Calculated properties

Within HSE06, interstitial O in InGaZnO4 in P2/m (with its cations ordered, in its lowest form at each charge) (remark: the supercell may bias an open shell's anisotropy; not checked against measurements) is found to have a change in defect formation energy at -1.5% volumetric strain under hydrostatic deformation, charge state +1, Fermi level at the VBM of 237 meV, a change in defect formation energy at +1.5% volumetric strain under hydrostatic deformation, charge state +1, Fermi level at the VBM of -232 meV, a formation enthalpy change of the defect in charge state +1 with -2% equibiaxial strain in the (001) plane, Fermi energy at the valence-band edge of -190 meV, a formation enthalpy change of the defect in charge state +1 with +2% equibiaxial strain in the (001) plane, Fermi energy at the valence-band edge of 178 meV, a ΔE$_{f}$ (q = +1, E$_{F}$ = E$_{VBM}$) at -1% strain under uniaxial stress along [100] of -5 meV and a ΔE$_{f}$ (q = +1, E$_{F}$ = E$_{VBM}$) at +1% strain under uniaxial stress along [100] of 4 meV.